DFT results

crystal	symmetry	method	optical absorption edge at 1 μm⁻¹ (direct transitions only) [eV]	calculated energy difference ΔE (absorption onset minus band gap) [eV]	optical absorption edge at 10 μm⁻¹ (direct transitions only) [eV]	α at 589 nm (direct transitions only) [per μm]	η_max of an ideal 0.5 μm thick solar cell (direct transitions only) [%]
CoZrF6	R-3m	r2SCAN+U shifted to the HSE06 gap	5.17	0.13	6.19	0.00	0.0